Computed values

The (10-10) surface plane of Pd3In intermetallic [No. 194] (9.8 Å thin film) was studied in HSE12 (remark: doubtful), where its D(E) averaged from about 0.2 eV below to about 0.2 eV above EF equals 0.231 states/eV per atom.
Within r²SCAN+SOC, the (010) surface of TaNbMo2 [Cmm2] (6.9 Å film) is found to have a D(E) averaged from about 0.2 eV below to about 0.2 eV above EF of 0.942 states/eV per atom.
The (1 0 0) surface plane of gold indium tin antimonide (Au4In2SnSb) [No. 139] (11.2 Å thin film) was studied in PBEsol (remark: doubtful), where its D(E) averaged from about 0.2 eV below to about 0.2 eV above EF equals 0.448 states/eV per atom.
The (100) surface of Nb6MoCr [I4/mmm] (11.3 Å film) was studied in optPBE-vdW, where its D(E) averaged from about 0.2 eV below to about 0.2 eV above EF equals 1.115 states/eV per atom.